Crystal & Space group & Case & Functional & Result \\
\hline
VWCr2 & P4/mmm & Nb substituting for W, 1 in 8 & r2SCAN & density of electronic states g(E) within roughly 0.4 eV on either side of the Fermi level 0.634 states/eV per atom \\
Ni₃Ta₂Ge & P6₃/mmc & - & SevenNet-l3i5 (machine-learned potential) & V/N 13.4 Å^3/atom \\